Within r2SCAN meta-GGA, substitutionally Ce-doped MgZnO₂ (Pmc21, 12.5% of Zn sites, 2.6×10²¹ cm⁻³) (ordered alloy, periodically repeated neutral dopants, lattice constants fixed at the undoped r2SCAN values, no SOC) (remark: the same calculation in HSE06 missed its lab check; dopant states pin the Fermi level, so the carrier count is an estimate) is found to have a m_opt,a of the pristine host under rigid-band electron doping to the same carrier concentration of 0.548 m_e, a m*_opt along b (rigid-band model of the undoped host at the same electron density) of 0.568 m_e and an optical effective mass for E ∥ c (pure host, rigid bands, equal electron count) of 0.556 m_e.
substitutionally H-doped MgZnO₂ (Pmc21, 6.25% of O sites, 2.6×10²¹ cm⁻³) (ordered alloy, periodic array of neutral dopants, site beside 2 Mg and 2 Zn, at the undoped r2SCAN lattice, site symmetry m, no spin-orbit coupling) was studied in r2SCAN meta-GGA (remark: the same calculation in HSE06 missed its lab check; another form is close in energy, and other methods may prefer it), where its m_opt,a of the pristine host under rigid-band electron doping to the same carrier concentration equals 0.591 m_e, its m*_opt along b (rigid-band model of the undoped host at the same electron density) equals 0.612 m_e and its optical effective mass for E ∥ c (pure host, rigid bands, equal electron count) equals 0.599 m_e.